First-principles data

When a free-standing (001) slab of polar orthorhombic (Pca21) HfO$_2$ with 6 cation layers (c-axis polarization, 1×2 cell (52 Å²) containing 1 O vacancy and 1 Be in place of Hf, the dopants in the outermost cation plane on the P− side, with 2 OH⁻ adsorbed on P+ and 2 H⁺ on P−) is calculated with r2SCAN on r2SCAN+rVV10 geometries (remark: the same calculation in r2SCAN+rVV10 missed its lab check; includes a lasting rearrangement of the host; the doped film is only metastable with the dopants in the middle), the segregation energy from the film's middle (negative if favorable) is -2.035 eV per Be.